B₆HfNbSc in P-6m2
functional: rSCAN
remark: doubtful: it includes the strain energy of another functional's geometry
formation energy referenced to the P6/mmm phases of Sc₂NbB₆ and Hf₂NbB₆: -30.62 meV/atom